Calculated properties

- Cu_4 cluster on the clean NiAl(110) surface, lowest flat-lying form: r2SCAN+rVV10 shortest Cu-Cu distance within the cluster 2.41 Å, shortest distance to a surface Ni atom 2.33 Å, net Bader charge on the cluster -1.22 e, net Hirshfeld spin moment on the cluster 0.0 μB, adhesion energy against the free cluster frozen in this shape (positive if bound) 8.74 eV